Calculated properties

| crystal | space group | functional | shear modulus (Hill average) [GPa] | Young's modulus (Hill average) [GPa] | highest zone-centre vibration of the computed cell [cm⁻¹] | energy of mixing from Ni3Sn2S2 and Co3Sn2S2 in the R-3m structure [meV/atom] | Poisson's ratio (Hill average) | longitudinal speed of sound in a polycrystal [km/s] |
|---|---|---|---|---|---|---|---|---|
| CoNi2Sn2S2 | C2/m | PET-OMat-S (machine-learned potential) | 38.35 | 99.01 | 387.8 | 16.43 | 0.291 | 4.328 |